RPBE//rev-vdW-DF2 gives the reaction Zn(C2H5)2* → Zn(C2H5)* + C2H5* on Ru(0001) precovered with 3.1 Me-amd per nm² (1.59 nm² cell, Me-amd: N,N'-dimethylacetamidinate) (remark: the clean surface's cell may differ in width; the clean surface's value is doubtful) an energy of the transition state less that on the clean surface, both relative to the gas of 2.01 eV.
r²SCAN+rVV10//rev-vdW-DF2 gives the elementary step CH3CH2I* → CH3CHI* + H* on PF3-covered Rh(111) with 3.0 preadsorbed PF3 per nm² (cell cross-section 1.01 nm^2) (remark: the same calculation in rev-vdW-DF2 missed its lab check on clean surfaces' barriers; the barrier may be too high, as the path starts above the reactants' lowest state; only an estimate, as no saddle converged; the slab's lower magnetic state isn't used; a reactant or product has no intact minimum; the clean surface's value is doubtful; further bonds break past the saddle) an energy of the transition state less that on the clean surface, both relative to the gas of 0.41 eV.
optB88-vdW//rev-vdW-DF2 gives the reaction MoO2(acac)2* → MoO(acac)2* + O* on Mo(110) precovered with 4.6 H per nm² (1.75 nm² cell, acac: acetylacetonate) (remark: the same calculation in rev-vdW-DF2 missed its lab check on clean surfaces' barriers; it binds differently on the clean surface) an energy of the transition state less that on the clean surface, both relative to the gas of 0.07 eV.
r²SCAN+rVV10//rev-vdW-DF2 gives the reaction HCHO* → CH2* + O* on Ir(111) precovered with 1.9 hfac per nm² (1.61 nm² cell, hfac: hexafluoroacetylacetonate) (remark: the same calculation in rev-vdW-DF2 missed its lab check on clean surfaces' barriers; the clean surface's cell may differ in width) an energy of the transition state less that on the clean surface, both relative to the gas of 0.20 eV.
r²SCAN+rVV10//rev-vdW-DF2 predicts that the dissociation of adsorbed AlH(CH3)2 into adsorbed Al(CH3)2 and adsorbed H on the Al-terminated (100) surface of RuAl precovered with 2.5 ethylcyclopentadienyl (EtCp) per nm² (cell cross-section 1.61 nm^2) (remark: the same calculation in rev-vdW-DF2 missed its lab check on clean surfaces' barriers; the layer rearranges into a higher form than its reference, and a lower one may exist; the search may have missed a lower arrangement of the layer; the clean surface's cell may differ in width) has an energy of the transition state less that on the clean surface, both relative to the gas of 1.03 eV.
rev-vdW-DF2 predicts that the surface reaction CH3_ad → CH2_ad + H_ad on Al-terminated Al3Ti(110) in the presence of 12.1 coadsorbed C per nm² (cell cross-section 1.4 nm^2) (remark: this method missed its lab check on clean surfaces' barriers; the layer has a lower arrangement that the search missed; the surface itself rearranges; counts from the reactant's rearranged layer; the search may have missed a lower arrangement of the layer; may include a further rebuilding of the surface) has an energy of the transition state less that on the clean surface, both relative to the gas of -0.39 eV.
rev-vdW-DF2 predicts that the reaction Ni(dmap)2* → Ni(CH3N(CH3)CHCH(CH3)O)(dmap)* + H* on Ni/Si-terminated NiSi(111) precovered with 2.6 N(CH3)2 per nm² (1.54 nm² cell, dmap: 1-dimethylamino-2-propoxide) (remark: this method missed its lab check on clean surfaces' barriers; the layer rearranges into a higher form than its reference, and a lower one may exist; the clean surface was searched harder than the layer) has an energy of the transition state less that on the clean surface, both relative to the gas of 2.11 eV.
RPBE//rev-vdW-DF2 gives chlorine transfer to the surface (SiCl4* → SiCl3* + Cl*) on tetragonal WSi2(112) with Si termination and an initial Cl adatom density of 8.0 nm⁻² (cell cross-section 1.24 nm^2) (remark: the layer has a lower arrangement that the search missed; the barrier may be too high, as the path starts above the reactants' lowest state; the surface itself rearranges; the layer rearranges into a higher form than its reference, and a lower one may exist; may include a further rebuilding of the surface; the clean surface's value is doubtful; it binds differently on the clean surface) an energy of the transition state less that on the clean surface, both relative to the gas of 3.72 eV.
optB88-vdW//rev-vdW-DF2 gives F elimination from adsorbed SiF4 to adsorbed SiF3 on Si-terminated PtSi(011) (lattice axes b < a < c) carrying 10.1 preadsorbed Si/nm² (cell cross-section 1.58 nm^2) (remark: the same calculation in rev-vdW-DF2 missed its lab check on clean surfaces' barriers; the clean surface was searched harder than the layer) an energy of the transition state less that on the clean surface, both relative to the gas of -0.05 eV.
optB88-vdW//rev-vdW-DF2 gives the dissociation CH3* → CH2* + H* on the mixed Co/Si-terminated CoSi(100) surface precovered with 6.8 CH3 per nm² (cell cross-section 1.17 nm^2) (remark: the same calculation in rev-vdW-DF2 missed its lab check on clean surfaces' barriers) an energy of the transition state less that on the clean surface, both relative to the gas of 0.61 eV.
optB88-vdW//rev-vdW-DF2 gives the reaction Co(acac)3* → Co(acac)2* + acac* on Si-terminated CoSi2(111) precovered with 16.1 Si per nm² (1.49 nm² cell, acac: acetylacetonate) (remark: the same calculation in rev-vdW-DF2 missed its lab check on clean surfaces' barriers; the barrier may be far too high, as the path may not begin at the reactant's lowest pose; DFT didn't follow the whole path; it binds differently on the clean surface; the clean surface's value is doubtful) an energy of the transition state less that on the clean surface, both relative to the gas of 0.28 eV.
r²SCAN+rVV10//rev-vdW-DF2 predicts that cleavage of SiH3N(CH3)2* into SiH2N(CH3)2* + H* on a NiSi2(111) slab terminated by Si and pre-covered by 1.7 PF3 per nm² (cell cross-section 1.15 nm^2) (remark: the same calculation in rev-vdW-DF2 missed its lab check on clean surfaces' barriers; the barrier may be too high, as the path starts above the reactants' lowest state; the saddle has no imaginary mode on a rigid slab) has an energy of the transition state less that on the clean surface, both relative to the gas of -0.10 eV.
RPBE//rev-vdW-DF2 predicts that the dissociation of AlH(CH3)2* into AlH(CH3)* and CH3* on the Al/Ir-terminated IrAl(110) surface precovered with 15.6 Ir atoms per nm² (cell cross-section 1.02 nm^2) (remark: the clean surface was searched harder than the layer; the clean surface's value is doubtful; further bonds break past the saddle) has an energy of the transition state less that on the clean surface, both relative to the gas of -0.33 eV.
RPBE//rev-vdW-DF2 predicts that the reaction RuCl2(CO)3* + H* → RuCl(CO)3* + HCl* on Ru/Si-terminated CsCl-type RuSi(110) precovered with 10.3 H per nm² (0.97 nm² cell) (remark: the clean surface was searched harder than the layer) has an energy of the transition state less that on the clean surface, both relative to the gas of 1.35 eV.
rev-vdW-DF2 predicts that HCl* → Cl* + H* on mixed Al/Rh-terminated RhAl(110), P-precovered at 7.9 per nm² (cell cross-section 1.01 nm^2) (remark: this method missed its lab check on clean surfaces' barriers; the layer has a lower arrangement that the search missed; the surface itself rearranges; the search may have missed a lower arrangement of the layer; the clean surface's value is doubtful) has an energy of the transition state less that on the clean surface, both relative to the gas of -0.18 eV.
optB88-vdW//rev-vdW-DF2 predicts that the reaction Si2H6* → 2 SiH3* on Si-terminated Mo3Si(110) precovered with 8.9 Si per nm² (1.35 nm² cell) (remark: the same calculation in rev-vdW-DF2 missed its lab check on clean surfaces' barriers; it binds differently on the clean surface; the clean surface's value is doubtful) has an energy of the transition state less that on the clean surface, both relative to the gas of 1.77 eV.
rev-vdW-DF2 gives the reaction SiH3N(CH3)2* → N(CH3)2* + SiH3* on Si-terminated TaSi2(10-12) precovered with 3.9 N(CH3)2 per nm² (1.53 nm² cell) (remark: this method missed its lab check on clean surfaces' barriers; the barrier may be far too high, as the path may not begin at the reactant's lowest pose; the layer rearranges into a higher form than its reference, and a lower one may exist; a lower path, on which other bonds change too, may exist; it binds differently on the clean surface) an energy of the transition state less that on the clean surface, both relative to the gas of 2.12 eV.
r²SCAN+rVV10//rev-vdW-DF2 gives the reaction Al(N(CH3)2)3* → Al(N(CH3)2)2* + N(CH3)2* on Al/Ni-terminated NiAl(110) precovered with 3.0 (Cp) per nm² (1.64 nm² cell) (remark: the same calculation in rev-vdW-DF2 missed its lab check on clean surfaces' barriers; the layer rearranges into a higher form than its reference, and a lower one may exist; it binds differently on the clean surface) an energy of the transition state less that on the clean surface, both relative to the gas of 2.63 eV.
r²SCAN+rVV10//rev-vdW-DF2 predicts that the reaction TiCpCl3* → TiCpCl2* + Cl* on Si-terminated C54-TiSi2(111) precovered with 3.7 N(CH3)2 per nm² (cell cross-section 1.36 nm^2) (remark: the same calculation in rev-vdW-DF2 missed its lab check on clean surfaces' barriers; the layer rearranges into a higher form than its reference, and a lower one may exist; it binds differently on the clean surface) has an energy of the transition state less that on the clean surface, both relative to the gas of 0.65 eV.
r²SCAN+rVV10//rev-vdW-DF2 predicts that splitting of Rh(CH2CHCH2)(CO)2* into Rh(CH2CHCH)(CO)2* and H* on Si-terminated RhSi(011) in the MnP structure type, indexed with b < a < c, precovered by 12.6 Si per square nanometre (cell cross-section 1.58 nm^2) (remark: the same calculation in rev-vdW-DF2 missed its lab check on clean surfaces' barriers; the surface itself rearranges; the search may have missed a lower arrangement of the layer; it binds differently on the clean surface) has an energy of the transition state less that on the clean surface, both relative to the gas of 0.70 eV.